Simulation summary

rSCAN gives low cristobalite (SiO2) (under +1.5% shear between [001] and [110]) a hole effective mass mh* harmonically averaged over directions of 1.870 m₀, an elastic strain energy of 0.767 meV per atom and a stress in shear of 1.143 GPa.

PET-MAD-S 1.6 (machine-learned potential) predicts that Ni3AgCuGa3 (Pmm2) ((100) in-plane biaxial strain of -1.5%) has an elastic strain energy of 3.279 meV per atom and an average in-plane stress (σxx + σyy)/2 (tensile > 0) of -2.732 GPa.

SCAN predicts that Na2PtF6 (P-3m1) has an atomic volume of 12.0 Å3/atom.

HSE12 predicts that ScSeF (P6_3mc) has a me* of 1.29 m₀.

LDA+SOC predicts that 1T-TaS2 (P-3m1) (-2.25% uniaxial strain along [11-20]) has an average DOS within approximately ±0.2 eV of the Fermi level of 0.506 states/eV per atom and a Fermi velocity averaged over the Fermi surface of 5.224 10⁵ m/s.

r2SCAN meta-GGA gives Hg4ZnSeTe4 (R3m) (+1% uniaxial strain along [0001], other dimensions held) a computed E_gap of 0.00 eV.

mBJ predicts that ScHI2 (R3m) has a me* of 1.37 m₀.

r2SCAN meta-GGA gives MnFe6Ge (P-6m2) (+3.6% uniaxial strain along [11-20]) a total magnetic moment per atom of 2.36 Bohr magnetons per atom.

HSE06 hybrid DFT gives Pb2Ge4SeTe5 (C2/m) a computed direct band gap of 0.584 eV.

rMGGAC gives La2Rh4FeSb3 (P-4m2) a computed E_gap of 0.00 eV.

DFT (PBEsol) predicts that CuCN (P6mm) has a me* of 0.29 m₀.

TM gives SnSiC4N8 (P-43m) an atomic volume of 24.4 Å3/atom.

HSE12 predicts that VGe2 (P6_222) has an average DOS within approximately ±0.2 eV of the Fermi level of 0.376 states/eV per atom.

Stillinger-Weber (force field) gives Zn2HgSe2Te (Cm) a lowest zone-center optical phonon frequency (negative if imaginary) of 67.69 cm^-1.

r2SCAN+rVV10 gives Y3Co4As4 (Immm) a heat of formation of -0.85 eV atom⁻¹.

HSE06 hybrid DFT predicts that Sc6Cu2ZnAg3 (I4mm) has an average DOS within approximately ±0.4 eV of the Fermi level of 0.589 states/eV per atom.

r2SCAN meta-GGA predicts that Mg5S4Te (I-4) has an atomic volume of 24.4 Å3/atom.

MACE-MPA-0 (machine-learned potential) gives RuAg2Cu3 (P3m1) ((0001) in-plane biaxial strain of -1.2%) an elastic strain energy of 3.749 meV per atom and an average in-plane stress (σxx + σyy)/2 (tensile > 0) of -3.583 GPa.

r2SCAN+D3(BJ) predicts that NaLiZnS2 (P3m1) (remark: doubtful: it includes the strain energy of another functional's geometry) has a heat of formation of -1.32 eV atom⁻¹.

HISS+SOC gives NbSnPtS6 (R3) a computed E_gap of 0.00 eV.

SevenNet-0 (machine-learned potential) predicts that SrCd3Al2 (P6/mmm) has a shear modulus (VRH average) of 12.94 GPa, an E_Hill of 35.61 GPa, a stiffness matrix element C11 of 57.85 GPa, a stiffness matrix element C12 of 35.29 GPa, a stiffness matrix element C13 of 40.83 GPa and a stiffness matrix element C33 of 94.66 GPa.

N12 predicts that TiNiCo6 (P4/mmm) (P4/mmm-ordered, unlike-pair fraction 67%) has a total magnetic moment per atom of 0.97 Bohr magnetons per atom.

Stillinger-Weber (force field) predicts that ZnSe (P63mc) (-2.4% uniaxial strain along [11-20]) has an elastic strain energy of 2.941 meV per atom and a uniaxial tensile stress (negative in compression) of -1.756 GPa.

rev-vdW-DF2 predicts that TaW6Nb (P4/mmm) has a heat of formation of -0.08 eV atom⁻¹.